SnBi3Ag12 (space group P4/mmm, No. 123) by r2SCAN meta-GGA → bulk modulus 83 GPa